Computed values

[r2SCAN meta-GGA] intermetallic ScPd5Al [P4/mmm, #123]: ⟨q_Bader⟩(Sc) = 1.66 e, ⟨q_Bader⟩(Pd) = -0.73 e, ⟨q_Bader⟩(Al) = 1.99 e
[r2SCAN+rVV10] Pb3Bi2Po2S4 [R-3m, #166]: average volume per atom = 29.2 Å³ per atom
[r2SCAN meta-GGA] NiPt3 [Cmmm]: d ln M/d ln V = 1.29, inverse volume compressibility = 242 GPa
[r2SCAN meta-GGA] intermetallic BaCaAu2Sn2 [P-3m1, #164]: Ba 5d partial density of states at the Fermi level per eV per Ba atom = 0.46, Ca 3d partial density of states at the Fermi level per eV per Ca atom = 0.22, Au 5d partial density of states at the Fermi level per eV per Au atom = 0.081, Sn 5s partial density of states at the Fermi level per eV per Sn atom = 0.016, Sn 5p partial density of states at the Fermi level per eV per Sn atom = 0.47
[r2SCAN meta-GGA] intermetallic VCoRhPt [Pmmm, #47]: μ_0M = 0.17 T, spin polarization at the Fermi level = -85 %
[r2SCAN+U] CaCu3Ga2Ru2O12 [C2/m, #12]: distance between the nearest copper and oxygen atoms = 1.93 Å, distance between the nearest ruthenium and oxygen atoms = 1.94 Å, distance between the nearest gallium and oxygen atoms = 1.95 Å, distance between the nearest calcium and oxygen atoms = 2.59 Å
[r2SCAN+rVV10 shifted to the HSE06 gap] Ag2CuPdBr6 [P1]: calculated absorption onset relative to the band gap = 0.03 eV, photon energy at which the direct absorption coefficient reaches 10 μm⁻¹ = 1.52 eV, absorption coefficient at 589 nm from direct transitions = 10 per μm, ideal solar cell efficiency for a 0.5 μm thick absorber with direct absorption only = 31.8 %
[r2SCAN meta-GGA] SrCdB2O5 [C2/c, #15]: stiffness coefficient c46 = 2.1 GPa